RbCrTeS (space group Cm, no. 8)
functional: GGA-PBEsol
longitudinal speed of sound in a polycrystal: 3.838 km/s
transverse speed of sound in a polycrystal: 2.097 km/s
elastic Debye temperature: 236.9 K

Cu$_{3}$Ni$_{3}$Sn$_{2}$ (space group Fmmm, no. 69), +1.5% biaxial strain in the (100) plane
functional: HSE06
volume: 13.4 Å³ per atom